DD-PBE0 gives one added water molecule (whole or as two hydroxyls) in amorphous In-Ga-Zn oxide (In:Ga:Zn = 1:1:4) (mean over sites beside voids) (remark: a learned potential made the glass; not checked against measurements, and a related check on crystals missed) an energy of two hydroxyls relative to the intact molecule of -0.61 eV.